BaCaSnSb2 (space group Cmc21, no. 36) by r²SCAN+rVV10 shifted to the HSE06 gap => long-wavelength index of refraction 4.55, high-frequency dielectric constant 20.7, refractive index n (λ = 589 nm) 3.88, long-wavelength refractive-index anisotropy 1.675, double refraction for 589 nm light 1.829, direct absorption edge (α = 1 μm⁻¹) 0.35 eV
BaZn2(PO4)2 (space group P21/c, no. 14) by DFT (r2SCAN) => bulk modulus K 62 GPa
Ba3CaAu (space group Pm-3m, no. 221) by DFT (r2SCAN) => imaginary part of the interband dielectric function at 0.5 eV 52, imaginary part of the interband dielectric function at 0.75 eV 36, imaginary part of the interband dielectric function at 1 eV 27, imaginary part of the interband dielectric function at 1.25 eV 27, imaginary part of the interband dielectric function at 1.5 eV 16, imaginary part of the interband dielectric function at 2 eV 4.5
C10H16ClCuN4S2 (space group C2/c) by r²SCAN+rVV10 => calculated lowest direct bandgap 3.20 eV